First-principles data

| Formula | Space group | Functional | Magnetic moment [μB/atom] |
|---|---|---|---|
| dipotassium triselenide | No. 36 | r2SCAN+rVV10 | 0.0 |
| AcSnBr | P4/nmm | r2SCAN+rVV10 | 0.0 |
| NiSrAsH$_{2}$ | No. 194 | DFT (r2SCAN) | 0.0 |
| BaBi | P4/mmm | r2SCAN+rVV10 | 0.0 |